Computed values

1. orthorhombic Mg₃GaSn₄ [Pmmm, #47]: r2SCAN (remark: metallic, and in good metals electrons carry most of the heat) K/μ 5.89, longitudinal speed of sound 3.38 km/s, S-wave velocity VS 1.26 km/s, average sound velocity 1.43 km/s, Debye characteristic temperature 149 K, minimum lattice thermal conductivity 0.40 W/m·K
2. tetragonal Nb₅WMo₄ [P4/mmm, #123]: r2SCAN (remark: metallic, and in good metals electrons carry most of the heat) K/μ 2.96, longitudinal speed of sound 5.72 km/s, S-wave velocity VS 2.76 km/s, average sound velocity 3.10 km/s, Debye characteristic temperature 361 K, minimum lattice thermal conductivity 0.96 W/m·K
3. Sc3Hf4TaN8 [R-3m]: r2SCAN (remark: metallic, and in good metals electrons carry most of the heat) K/μ 1.43, longitudinal speed of sound 6.95 km/s, S-wave velocity VS 4.18 km/s, average sound velocity 4.62 km/s, Debye characteristic temperature 613 K, minimum lattice thermal conductivity 1.7 W/m·K
4. Ag4AuF [P4/mmm]: r2SCAN (remark: metallic, and in good metals electrons carry most of the heat) K/μ 8.03, longitudinal speed of sound 3.39 km/s, S-wave velocity VS 1.11 km/s, average sound velocity 1.26 km/s, Debye characteristic temperature 149 K, minimum lattice thermal conductivity 0.49 W/m·K
5. cubic Fe₇Pt [Im3̄m, #229]: r2SCAN (remark: metallic, and in good metals electrons carry most of the heat) K/μ 2.36, longitudinal speed of sound 5.58 km/s, S-wave velocity VS 2.90 km/s, average sound velocity 3.25 km/s, Debye characteristic temperature 418 K, minimum lattice thermal conductivity 1.2 W/m·K
6. Sr2Cu3AgGe4 [P-4m2]: r2SCAN (remark: metallic, and in good metals electrons carry most of the heat) K/μ 2.11, longitudinal speed of sound 4.35 km/s, S-wave velocity VS 2.34 km/s, average sound velocity 2.62 km/s, Debye characteristic temperature 291 K, minimum lattice thermal conductivity 0.70 W/m·K
7. tetragonal Ca₂LaGeN [P4/mmm, #123]: r2SCAN (remark: metallic, and in good metals electrons carry most of the heat) K/μ 1.27, longitudinal speed of sound 5.71 km/s, S-wave velocity VS 3.54 km/s, average sound velocity 3.90 km/s, Debye characteristic temperature 408 K, minimum lattice thermal conductivity 0.88 W/m·K
8. tetragonal Y₂Pd₂Pb [P4/mbm, #127]: r2SCAN (remark: metallic, and in good metals electrons carry most of the heat) K/μ 2.90, longitudinal speed of sound 3.85 km/s, S-wave velocity VS 1.87 km/s, average sound velocity 2.10 km/s, Debye characteristic temperature 222 K, minimum lattice thermal conductivity 0.53 W/m·K
9. rhombohedral Ca₂Pt₆AlB [R3̄m, #166]: r2SCAN (remark: metallic, and in good metals electrons carry most of the heat) K/μ 2.55, longitudinal speed of sound 4.29 km/s, S-wave velocity VS 2.18 km/s, average sound velocity 2.44 km/s, Debye characteristic temperature 279 K, minimum lattice thermal conductivity 0.71 W/m·K
10. trigonal Sr₃Cu₂RuO₉ [P3̄m1, #164]: r2SCAN (remark: metallic, and in good metals electrons carry most of the heat) K/μ 2.07, longitudinal speed of sound 6.51 km/s, S-wave velocity VS 3.53 km/s, average sound velocity 3.94 km/s, Debye characteristic temperature 517 K, minimum lattice thermal conductivity 1.5 W/m·K
11. Rb2SbF5 [Cmcm]: r2SCAN K/μ 1.82, longitudinal speed of sound 3.12 km/s, S-wave velocity VS 1.76 km/s, average sound velocity 1.95 km/s, Debye characteristic temperature 219 K, minimum lattice thermal conductivity 0.53 W/m·K
12. hexagonal Sc₂Co₁₂As₇ [P6̄, #174]: r2SCAN (remark: metallic, and in good metals electrons carry most of the heat) K/μ 2.26, longitudinal speed of sound 5.84 km/s, S-wave velocity VS 3.08 km/s, average sound velocity 3.44 km/s, Debye characteristic temperature 438 K, minimum lattice thermal conductivity 1.2 W/m·K
13. BaAgIn3 [I4mm]: r2SCAN (remark: metallic, and in good metals electrons carry most of the heat) K/μ 1.98, longitudinal speed of sound 3.32 km/s, S-wave velocity VS 1.82 km/s, average sound velocity 2.03 km/s, Debye characteristic temperature 199 K, minimum lattice thermal conductivity 0.42 W/m·K
14. cubic Cr₂Pt₆B [Fm3̄m, #225]: r2SCAN (remark: metallic, and in good metals electrons carry most of the heat) K/μ 4.31, longitudinal speed of sound 4.21 km/s, S-wave velocity VS 1.77 km/s, average sound velocity 2.00 km/s, Debye characteristic temperature 245 K, minimum lattice thermal conductivity 0.73 W/m·K
15. hexagonal ScO (scandium(II) oxide) [P6₃/m, #176]: r2SCAN (remark: metallic, and in good metals electrons carry most of the heat) K/μ 3.02, longitudinal speed of sound 7.26 km/s, S-wave velocity VS 3.48 km/s, average sound velocity 3.91 km/s, Debye characteristic temperature 459 K, minimum lattice thermal conductivity 1.2 W/m·K
16. orthorhombic Ca₃MgPd₃ [Cmcm, #63]: r2SCAN (remark: metallic, and in good metals electrons carry most of the heat) K/μ 2.33, longitudinal speed of sound 4.30 km/s, S-wave velocity VS 2.25 km/s, average sound velocity 2.51 km/s, Debye characteristic temperature 263 K, minimum lattice thermal conductivity 0.61 W/m·K